At the PET-MAD-S 1.6+D3(BJ) (machine-learned potential) level, BeZn2Te3 (P3m1) (at 2 GPa) shows a cell volume per atom of 25 A^3/atom.
According to DFT-r2SCAN, Cd3STe2 (P-3m1) has a cell volume per atom of 25 A^3/atom.